Computed values

We ran r2SCAN+rVV10//rev-vdW-DF2 on atomic fluorine adsorbed as a layer on Al/Ni-terminated NiAl(110) (supercell area of 0.94 nm²) (remark: not checked against measurements) and found that its mean energy of formation per adsorbate from F2(g) at 1.1 per nm² is -3.81 eV.